Computed values

r2SCAN+D4 run on trigonal GST225 (space group P3m1) finished: cell volume per atom = 30.4 A^3/atom
r2SCAN+rVV10 run on orthorhombic KGeBrF2 (space group Pnma) finished: cell volume per atom = 24.3 A^3/atom
DFT (r2SCAN) run on tetragonal ZnBeS2 (zinc beryllium sulfide) (space group I-42d) finished: cell volume per atom = 16.8 A^3/atom
DFT (r2SCAN) run on KScW2O8 (space group P-3m1) finished: cell volume per atom = 17.4 A^3/atom
r2SCAN+rVV10 run on trigonal ZrHfBCl2 (space group P3m1) finished: cell volume per atom = 18.9 A^3/atom
DFT (r2SCAN) run on hexagonal Yb-Ag-Pb compound YbAgPb (space group P-62m) finished: cell volume per atom = 25.1 A^3/atom
DFT (r2SCAN) run on orthorhombic LiCl3 (lithium chloride) (space group Pnma) finished: cell volume per atom = 25.8 A^3/atom
DFT (r2SCAN) run on Na4MgGe (space group P4/nmm) finished: cell volume per atom = 31.4 A^3/atom
DFT (PBEsol) run on monoclinic Cs2Cu3Se3 (cesium copper selenide) (space group Cm) finished: cell volume per atom = 29.0 A^3/atom
DFT (r2SCAN) run on trigonal Sr7Ge2Te2S7 (space group P3m1) finished: cell volume per atom = 27.5 A^3/atom
DFT (r2SCAN) run on rhombohedral Mg-Pd-Hg-Tl compound Mg2Pd5HgTl2 (space group R-3m) finished: cell volume per atom = 17.3 A^3/atom
DFT (r2SCAN) run on tetragonal calcium perrhenate (space group I-4) finished: cell volume per atom = 14.8 A^3/atom